According to B3LYP-D4/C-PCM with 12 explicit outer waters, [Zn(C$_{6}$H$_{4}$O$_{2}$)$_{2}$(H$_{2}$O)]²⁻ dissolved in water (trigonal bipyramidal, singlet, ligand bound by 4 phenolic O; ligand, in any protonation state: catecholate) has a mean bond length from Zn to the ligand's phenolic O of 2.055 Å, a mean Zn–O(H2O) bond length of 2.131 angstrom, a number of hydrogen bonds accepted from the solute by outer-shell water molecules of 2 and a total number of HBs accepted from the outer solvating waters of 8.